DFT results

r²SCAN run on scandium aluminate (ScAlO3) (space group R3c) finished: mh* (harmonic average over directions) = 1.112 m_0